DFT results

According to HSE, the (1 1 0) face of Zn₃Cu₂Nb in P4/mmm, no. 123 (6.0 Å slab) has a work function of 4.38 eV.

At the r²SCAN+rVV10 level, the (0 1 0) face of Cu₆Au₅Ni in Cmmm, no. 65 (17.5 Å slab) shows a work function of 4.97 eV.

At the GGA-PBEsol level, the (0 1 0) face of RbCO₂ in Pbam, no. 55 (16.9 Å slab) shows a work function of 3.84 eV.

At the r²SCAN level, the (1 0 1) face of Pt₃Fe₂V in P4/mmm, no. 123 (10.5 Å slab) (remark: doubtful) shows a work function of 4.71 eV.

At the HISS level, the (1 0 0) face of SnIn₂Au₄Sb in I4/mmm, no. 139 (11.2 Å slab) shows a work function of 4.31 eV.

According to LDA, the (1 0 0) face of Ga₃CuLa in I4mm, no. 107 (4.2 Å slab) has a work function of 4.28 eV.

At the r²SCAN+SOC level, the (1 1 0) face of Zn₄Ca₅Ge in P4/mmm, no. 123 (7.6 Å slab) shows a work function of 3.13 eV.

At the r²SCAN+SOC level, the (112̄0) face of Au₂ScMgSi₂ in P6̄m2, no. 187 (8.4 Å slab) shows a work function of 4.37 eV.